Simulation summary

Calculations on tetragonal Y4ScCu5 (P4/mmm, tetragonal) with r2SCAN meta-GGA yield a formation energy from the elements of -0.22 eV/atom.

With r2SCAN+rVV10, we obtain for orthorhombic Ca2SnTe3 (Immm, orthorhombic) a formation energy from the elements of -1.35 eV/atom.

Calculations on CaIn2Te4 (I4/m) with r2SCAN+rVV10 yield a formation energy from the elements of -0.76 eV/atom.

With r2SCAN meta-GGA, we obtain for monoclinic Mg12Zn2In5 (C2/m, monoclinic) a formation energy from the elements of -0.05 eV/atom.